crystal; symmetry; system; method; remark; result
GdCoSi; P4/nmm; -; DFT (r2SCAN); -; "maximum local magnetic moment 7.21 μ_B; magnetic polarization J 0.00 T; absolute spin polarisation at the Fermi level 0.00 %; E(lowest non-FM order) − E(FM) -14 meV per magnetic atom"
Ni₄Al₃Si; Im3̄m; -; DFT (r2SCAN); -; mean atomic volume 11.4 Å³/atom
La3Ir2; R-3; -; DFT (r2SCAN); -; "shear modulus 14 GPa; Young's modulus 40 GPa"
Ta₄GaC₂; Cmcm; Be interstitial; DFT (r2SCAN); -; "binding energy of a single interstitial Be atom -2.87 eV; volume change on inserting one Be atom 8.7 Å³; change in the cell's net magnetic moment due to a single beryllium interstitial 0.00 μ_B"
Ba₃Mg₂Bi₄; C2/m; (001) surface; r2SCAN+rVV10; -; γ_surf 0.63 J/m^2
Hf2Be2In; P4/mbm; (310) surface; DFT (r2SCAN); -; γ_surf 2.19 J/m^2
Mo2Fe3Si; P63/mmc; (20-23) surface; DFT (r2SCAN); -; γ_surf 3.00 J/m^2
rubidium lanthanum tungstate; C2/m; -; DD-r2SCANH with spin-orbit coupling; -; theoretical VBM–CBM gap 6.28 eV
aluminium antimonide; F4̄3m; neutral Al-site vacancy, Al-rich; r2SCAN+rVV10; -; formation energy E_f 3.18 eV
V₅Ge; Cmmm; -; DFT (r2SCAN); -; magnetic moment 0.00 μ_B/atom
ZrPdAl; Amm2; -; DFT (r2SCAN); -; "shear modulus 79 GPa; Young's modulus 200 GPa"
Mn₅Co₆Al; P3̄m1; elements: metals; DFT (r2SCAN); -; minimum swap energy ΔE_swap over pairs of unlike atoms -0.38 eV
TbBi₃Se₆; P2₁/m; -; hybrid DFT (HSE06); 4f levels left out; theoretical minimum vertical gap between the valence and conduction bands 1.52 eV
Zr2CuSb3; P-4m2; -; DFT (r2SCAN); -; "shear modulus 48 GPa; Young's modulus 124 GPa"
AlV₃O₉; C2/c; (100) surface; r2SCAN+U; -; "E_ads(H₂O) on a metal or metalloid ion -1.41 eV; E_ads(NH₃) on a metal or metalloid ion -1.72 eV; E_ads(H₂O) − E_ads(NH₃) on a metal or metalloid ion 0.31 eV"
BaBi₂; P2₁/m; (102̄) surface; DFT (r2SCAN); -; r²SCAN adsorption energy of H 0.25 eV
Li₂CdSiTe₄; I4̄2m; -; r2SCAN+rVV10; -; compression modulus 31 GPa
Ni₂PtGa; P4/mmm; (212) surface; DFT (r2SCAN); -; workfunction 4.66 eV
La5Sn2O12; C2/m; neutral O vacancy; DFT (r2SCAN); -; vacancy-induced Δμ_tot -2.59 μ_B
CdAl₂Sb₂Te; P3m1; -; r2SCAN+rVV10; -; mean atomic volume 30.8 Å³/atom
Cu3AsSe3S; Cm; -; RPBE; −0.85 eV and −1.16 eV on other faces; energy of adsorption of H minus that of OH using the Hammer–Hansen–Nørskov revised PBE (RPBE) functional -0.93 eV
ScInTe3; Cmc21; -; hybrid DFT (HSE06); -; theoretical VBM–CBM gap 1.05 eV
Zr₂₇AsTe₂₆; P6̄m2; -; r2SCAN, from the elastic constants; -; "compressional wave speed in the polycrystal 4.97 km/s; shear-wave speed in the polycrystal 2.90 km/s; Debye temperature (T_D) derived from the elastic tensor 324 K"
Ba₂SrV₂O₈; R3m; -; DFT (r2SCAN); -; formation enthalpy -3.13 eV atom⁻¹